Simulation summary

r2SCAN with HSE06 band edges run on Sr6SnO8 (Fm-3m), Al on the Sn site (remark: further charges may be stable) finished: zero-phonon energy for electron capture at a centre of charge 0 = 2.39 eV, Franck–Condon relaxation energy on electron trapping by the 0 charge state = 1.25 eV, avg. phonon energy (e⁻ capture at q = 0) = 50 meV, HR factor S, lower limit (e⁻ capture, charge state 0) = 25.0, classical barrier for nonradiative electron capture in the 0 charge state = 0.26 eV, free-to-bound emission peak (radiative electron capture, initial q = 0) = 1.15 eV